## TaW<sub>4</sub> in #12
EAM (force field) results
remark: without LO-TO splitting
highest-frequency Γ mode without LO–TO splitting: 218 1/cm

## Cd<sub>2</sub>AsI in #156
PBEsol+D3(BJ) results
remark: without LO-TO splitting
highest-frequency Γ mode without LO–TO splitting: 225 1/cm

## CuAu-I ordered InGaAs<sub>2</sub> in #115, +1.5% biaxial strain in the (001) plane
vdW-DF-C09 results
remark: without LO-TO splitting
highest-frequency Γ mode without LO–TO splitting: 229 1/cm

## NaSr<sub>2</sub>SiI in #99, +1% uniaxial strain along [001]
PBEsol results
remark: without LO-TO splitting
highest-frequency Γ mode without LO–TO splitting: 265 1/cm

## RuFeTe4 in P2/m, [010] axis strained by +2%, remaining dimensions unchanged
LDA results
remark: without LO-TO splitting
highest-frequency Γ mode without LO–TO splitting: 273 1/cm

## SnSiO4 in P21
PBE results
remark: without LO-TO splitting
highest-frequency Γ mode without LO–TO splitting: 1064 1/cm

## SnO<sub>2</sub> (tin dioxide) in #180
LDA results
remark: without LO-TO splitting
highest-frequency Γ mode without LO–TO splitting: 898 1/cm
expt.: SnO2 (rutile, P42/mnm): highest zone-centre phonon = 782 cm⁻¹ (single crystal, B2g, Raman active)

## YGaN2 in P3m1
PBEsol results
remark: without LO-TO splitting
highest-frequency Γ mode without LO–TO splitting: 629 1/cm